First-principles data

Calculations on AsGa2In2N3 (P3m1, #156) with HSE03 yield a V/N of 16.1 Å³ per atom.